Within r2SCAN+rVV10, neutral He_i in AlF6MnTl (space group P312) (supercell of 27 atoms) is found to have a total spin moment m_s of the cell of 15 Bohr magnetons and a largest local magnetic moment (spin contribution) of 4.443 Bohr magnetons.

Neutral V_Sb (site 3 of 3) in ordered AlAs0.25Sb0.75 (space group I-42m) (supercell of 32 atoms) was studied in r2SCAN+rVV10 (remark: doubtful), where its total spin moment m_s of the cell equals 0.333 Bohr magnetons and its largest local magnetic moment (spin contribution) equals 0.052 Bohr magnetons.

Ag_Mg in Mg4N12P6S (space group I-43m) (25% Ag-doped) was studied in vdW-DF-C09 (remark: doubtful), where its total spin moment m_s of the cell equals 0.002 Bohr magnetons and its largest local magnetic moment (spin contribution) equals 0.000 Bohr magnetons.

Lu_Ba in orthorhombic perovskite BaO3Ti (25% Lu-doped) was studied in HSE12 (remark: doubtful), where its total spin moment m_s of the cell equals 0.250 Bohr magnetons and its largest local magnetic moment (spin contribution) equals 0.075 Bohr magnetons.

Within AM05, neutral V_Rb in As2GeRb2 (space group Ibam) (supercell of 30 atoms) (remark: doubtful) is found to have a total spin moment m_s of the cell of 0.217 Bohr magnetons and a largest local magnetic moment (spin contribution) of 0.019 Bohr magnetons.

H_O (6-fold site) in tetragonal HfO3Sr (1 of 18 replaced) was studied in DFT (PBEsol) (remark: doubtful: the moment doesn't fit the electron count, so bands are partly filled on this k-mesh), where its total spin moment m_s of the cell equals 0.671 Bohr magnetons and its largest local magnetic moment (spin contribution) equals 0.048 Bohr magnetons.

Neutral V_Ta in FO2Ta (space group Imma) (supercell of 32 atoms) was studied in MS-B86bl, where its total spin moment m_s of the cell equals 3 Bohr magnetons and its largest local magnetic moment (spin contribution) equals 0.804 Bohr magnetons.

Neutral V_K (3-fold site) in As4K7Nb (space group Pmn2_1) (supercell of 24 atoms) was studied in r2SCAN+D3(BJ), where its total spin moment m_s of the cell equals 1 Bohr magnetons and its largest local magnetic moment (spin contribution) equals 0.177 Bohr magnetons.

Within rVV10, a neutral Sn interstitial in Sr2SnI6 (space group R-3m) (36-atom cell) (remark: doubtful) is found to have a total spin moment m_s of the cell of 0.221 Bohr magnetons and a largest local magnetic moment (spin contribution) of 0.095 Bohr magnetons.

Cl_Ge in B20 GeRu (25% Cl-doped) was studied in DFT (r2SCAN), where its total spin moment m_s of the cell equals 1 Bohr magnetons and its largest local magnetic moment (spin contribution) equals 0.286 Bohr magnetons.

Within DFT (PBEsol), Hf_Lu in Lu2O7TaY (space group Cmcm) (1 of 8 replaced) is found to have a total spin moment m_s of the cell of 1 Bohr magnetons and a largest local magnetic moment (spin contribution) of 0.145 Bohr magnetons.

Mo substituting for Bi in Ca2AlBiO6 (space group P21/c) (1 in 4) was studied in DFT (r2SCAN), where its total spin moment m_s of the cell equals 1 Bohr magnetons and its largest local magnetic moment (spin contribution) equals 0.166 Bohr magnetons.

Within hybrid DFT (HSE06), Cu_Zn (site 5 of 5) in MgSSe7Zn7 (space group Cm) (14.3% Cu-doped) (remark: doubtful) is found to have a total spin moment m_s of the cell of 0.000 Bohr magnetons and a largest local magnetic moment (spin contribution) of 0.000 Bohr magnetons.

Within DFT (r2SCAN), neutral V_Cl in double perovskite Cl6Cs2NaSb (space group Fm-3m) (supercell of 40 atoms) is found to have a total spin moment m_s of the cell of 1 Bohr magnetons and a largest local magnetic moment (spin contribution) of 0.385 Bohr magnetons.

Ag_Sn in α-PbO2-type O2Sn (space group Pbcn) (1 of 8 replaced) was studied in BLYP, where its total spin moment m_s of the cell equals 1 Bohr magnetons and its largest local magnetic moment (spin contribution) equals 0.307 Bohr magnetons.

Within DFT (r2SCAN), As_O (next to 2 Ni and 1 W) in monoclinic NiO4W (1 of 16 replaced) (remark: not the ground state) is found to have a total spin moment m_s of the cell of 7 Bohr magnetons and a largest local magnetic moment (spin contribution) of 1.685 Bohr magnetons.

H substituting for O (site 3 of 4) in CaAl2O4 (space group P21/m) (12.5% H) was studied in HLE17, where its total spin moment m_s of the cell equals 1 Bohr magnetons and its largest local magnetic moment (spin contribution) equals 0.187 Bohr magnetons.

C_O (site 1 of 4) in CaGa4O7 (space group C2/c) (1 of 14 replaced) was studied in r2SCAN+D3(BJ)-ATM, where its total spin moment m_s of the cell equals 2 Bohr magnetons and its largest local magnetic moment (spin contribution) equals 1.086 Bohr magnetons.

Within DFT (PBEsol), neutral V_P (site 4 of 5) in Al3In3P5Sb (space group Cm) (supercell of 36 atoms) (remark: doubtful) is found to have a total spin moment m_s of the cell of 0.204 Bohr magnetons and a largest local magnetic moment (spin contribution) of 0.019 Bohr magnetons.

Ge_W in wolframite-type MgO4W (space group P2/c) (1 of 8 replaced) was studied in DFT (PBEsol), where its total spin moment m_s of the cell equals 2 Bohr magnetons and its largest local magnetic moment (spin contribution) equals 0.537 Bohr magnetons.

Fe_Zn in stannite-type Cu2S4SnZn (1 of 4 replaced) was studied in DFT (PBEsol), where its total spin moment m_s of the cell equals 3.999 Bohr magnetons and its largest local magnetic moment (spin contribution) equals 2.932 Bohr magnetons.

K_Sr (site 3 of 3) in CaFe4O12Sr3 (space group Amm2) (1 of 6 replaced) was studied in hybrid DFT (HSE06) (remark: doubtful), where its total spin moment m_s of the cell equals 31 Bohr magnetons.

Within PBEsol+SOC, Cu_Hg in HgO (space group P3_221) (1 of 12 replaced) is found to have a total spin moment m_s of the cell of 1.001 Bohr magnetons, a largest local magnetic moment (spin contribution) of 0.527 Bohr magnetons and a maximum absolute m_orb over all atomic sites of 0.107 Bohr magnetons.

Within r2SCAN+rVV10, Cl substituting for O (6-fold site) in Fr3MnO4 (space group Imm2) (1 in 16) is found to have a total spin moment m_s of the cell of 9 Bohr magnetons and a largest local magnetic moment (spin contribution) of 2.312 Bohr magnetons.